First-principles data

1. reaction [Hg(CH$_{3}$N$_{5}$)(OH)(H$_{2}$O)$_{2}$]⁺ ⇌ [Hg(CH$_{2}$N$_{5}$)(OH)(H$_{2}$O)] + H$_{2}$O + H⁺ in aqueous solution, ligand, in any protonation state: 5-aminotetrazolate: r2SCAN-D4/SMD//B3LYP-D4 with no outer waters and a literature proton hydration energy (remark: the same calculation in ωB97M-V/SMD missed its lab check; the method's mean absolute error on like measurements is 4.0 log units) pK_a at 25 °C 0.7
2. aqueous acid–base equilibrium [Sn(C$_{2}$H$_{3}$O$_{2}$)(OH)$_{3}$(H$_{2}$O)$_{2}$] ⇌ H⁺ + [Sn(C$_{2}$H$_{3}$O$_{2}$)(OH)$_{4}$(H$_{2}$O)]⁻, ligand, in any protonation state: acetate: PBE0-D3(BJ)/SMD//B3LYP-D4 with 12 explicit outer waters (remark: the same calculation in ωB97M-V/SMD missed its lab check; the method's mean absolute error on like measurements is 2.2 log units) pK_a at 25 °C 3.9
3. aqueous protolysis reaction [Au(C$_{3}$H$_{4}$N$_{2}$)(H$_{2}$O)$_{3}$]³⁺ ⇄ [Au(C$_{3}$H$_{4}$N$_{2}$)(OH)(H$_{2}$O)$_{2}$]²⁺ + H⁺, ligand, in any protonation state: pyrazole: PBE0-D3(BJ)/SMD//B3LYP-D4 with 12 explicit outer waters (remark: the same calculation in ωB97M-V/SMD missed its lab check; the method's mean absolute error on like measurements is 2.2 log units) pK_a at 25 °C -3.4
4. acid dissociation [Au(C$_{2}$HO$_{4}$)(H$_{2}$O)$_{3}$]²⁺ ⇌ [Au(C$_{2}$O$_{4}$)(H$_{2}$O)$_{2}$]⁺ + H$_{2}$O + H⁺ in water, ligand, in any protonation state: oxalate: LC-ωPBE-D3(BJ)/SMD//B3LYP-D4 with no outer waters and a literature proton hydration energy (remark: the same calculation in ωB97M-V/SMD missed its lab check; the method's mean absolute error on like measurements is 4.1 log units) pK_a at 25 °C -18.8